DFT (r2SCAN) run on Mo3VGaS8 in R3m, No. 160 finished: mean Bader basin volume (Ga) = 12.6 Å³, mean Bader basin volume (V) = 9.3 Å³, mean Bader basin volume (Mo) = 12.8 Å³, mean Bader basin volume (S) = 21.6 Å³
r2SCAN+U run on NiZnO2 in R-3m, No. 166 finished: mean Bader basin volume (Zn) = 8.3 Å³, mean Bader basin volume (Ni) = 8.5 Å³, mean Bader basin volume (O) = 10.5 Å³
DFT (r2SCAN) run on dietzeite (Ca2CrO4(IO3)2·H2O) finished: mean Bader basin volume (Ca) = 11.8 Å³, mean Bader basin volume (Cr) = 7.2 Å³, mean Bader basin volume (H) = 1.8 Å³, mean Bader basin volume (I) = 17.5 Å³, mean Bader basin volume (O) = 16.0 Å³
DFT (r2SCAN) run on PtBaSeO6 in P312, No. 149 finished: mean Bader basin volume (Ba) = 25.9 Å³, mean Bader basin volume (Pt) = 13.0 Å³, mean Bader basin volume (Se) = 6.6 Å³, mean Bader basin volume (O) = 14.0 Å³
r2SCAN+U run on CoSb3P6O24 in P1, No. 1 finished: mean Bader basin volume (Co) = 7.3 Å³, mean Bader basin volume (Sb) = 8.4 Å³, mean Bader basin volume (P) = 2.7 Å³, mean Bader basin volume (O) = 15.7 Å³
DFT (r2SCAN) run on Ru5NbHf2B2 in P4/mbm, No. 127 finished: mean Bader basin volume (Hf) = 12.4 Å³, mean Bader basin volume (Nb) = 12.5 Å³, mean Bader basin volume (Ru) = 16.7 Å³, mean Bader basin volume (B) = 7.8 Å³
r2SCAN+U run on Mn3NaRb2F12 in P-1, No. 2 finished: mean Bader basin volume (Rb) = 27.0 Å³, mean Bader basin volume (Na) = 8.1 Å³, mean Bader basin volume (Mn) = 7.6 Å³, mean Bader basin volume (F) = 15.1 Å³
DFT (r2SCAN) run on Cu4RhCa in F-43m, No. 216 finished: mean Bader basin volume (Ca) = 11.5 Å³, mean Bader basin volume (Rh) = 20.2 Å³, mean Bader basin volume (Cu) = 13.2 Å³
DFT (r2SCAN) run on Y2CaSe3 in P-3m1, No. 164 finished: mean Bader basin volume (Ca) = 13.7 Å³, mean Bader basin volume (Y) = 16.3 Å³, mean Bader basin volume (Se) = 33.7 Å³
DFT (r2SCAN) run on Cu2YLiAs2 in P-3m1, No. 164 finished: mean Bader basin volume (Li) = 3.3 Å³, mean Bader basin volume (Y) = 15.3 Å³, mean Bader basin volume (Cu) = 14.8 Å³, mean Bader basin volume (As) = 25.1 Å³
DFT (r2SCAN) run on In5Au3Sc2 in Cmc2_1, No. 36 finished: mean Bader basin volume (Sc) = 13.3 Å³, mean Bader basin volume (Au) = 27.1 Å³, mean Bader basin volume (In) = 21.7 Å³
DFT (r2SCAN) run on Pd2Sc2Ge in C2/c, No. 15 finished: mean Bader basin volume (Sc) = 11.3 Å³, mean Bader basin volume (Pd) = 21.6 Å³, mean Bader basin volume (Ge) = 22.4 Å³
DFT (r2SCAN) run on Sn6RuCe3 in Cmcm, No. 63 finished: mean Bader basin volume (Ce) = 23.1 Å³, mean Bader basin volume (Ru) = 22.3 Å³, mean Bader basin volume (Sn) = 29.3 Å³
DFT (r2SCAN) run on Pt9Ni2Fe in P4/mmm, No. 123 finished: mean Bader basin volume (Fe) = 9.3 Å³, mean Bader basin volume (Ni) = 10.0 Å³, mean Bader basin volume (Pt) = 16.0 Å³
DFT (r2SCAN) run on Zr4TaC4 in I4/m finished: mean Bader basin volume (Zr) = 12.7 Å³, mean Bader basin volume (Ta) = 18.6 Å³, mean Bader basin volume (C) = 14.2 Å³
DFT (r2SCAN) run on Pr2O2Se in P-3m1 finished: mean Bader basin volume (Pr) = 18.5 Å³, mean Bader basin volume (O) = 15.6 Å³, mean Bader basin volume (Se) = 32.5 Å³
r2SCAN+rVV10 run on C16H12F4N2 in P21/c finished: mean Bader basin volume (C) = 9.4 Å³, mean Bader basin volume (H) = 6.5 Å³, mean Bader basin volume (N) = 15.1 Å³, mean Bader basin volume (F) = 15.6 Å³
r2SCAN+rVV10 run on ordered Ba0.75Ca0.25Te in P2/c, No. 13 finished: mean Bader basin volume (Ba) = 29.2 Å³, mean Bader basin volume (Ca) = 16.1 Å³, mean Bader basin volume (Te) = 54.8 Å³
DFT (r2SCAN) run on Ga3ZnZr2 in Fmmm, No. 69 finished: mean Bader basin volume (Zr) = 15.6 Å³, mean Bader basin volume (Zn) = 16.3 Å³, mean Bader basin volume (Ga) = 18.6 Å³
DFT (r2SCAN) run on Rh3RuCa2Si4 in P-4m2, No. 115 finished: mean Bader basin volume (Ca) = 12.8 Å³, mean Bader basin volume (Ru) = 20.2 Å³, mean Bader basin volume (Rh) = 20.2 Å³, mean Bader basin volume (Si) = 15.2 Å³
DFT (r2SCAN) run on In2RhCa8 in C2/m, No. 12 finished: mean Bader basin volume (Ca) = 18.6 Å³, mean Bader basin volume (Rh) = 63.1 Å³, mean Bader basin volume (In) = 66.2 Å³
DFT (r2SCAN) run on Al2VTi in I4/mmm, No. 139 finished: mean Bader basin volume (Ti) = 12.0 Å³, mean Bader basin volume (V) = 14.8 Å³, mean Bader basin volume (Al) = 17.2 Å³
DFT (r2SCAN) run on SnMg14Y in Amm2, No. 38 finished: mean Bader basin volume (Y) = 21.9 Å³, mean Bader basin volume (Mg) = 19.9 Å³, mean Bader basin volume (Sn) = 50.5 Å³
r2SCAN+rVV10 run on AuGdRaSe3 in Cmcm, No. 63 finished: mean Bader basin volume (Ra) = 30.1 Å³, mean Bader basin volume (Gd) = 17.2 Å³, mean Bader basin volume (Au) = 23.7 Å³, mean Bader basin volume (Se) = 31.5 Å³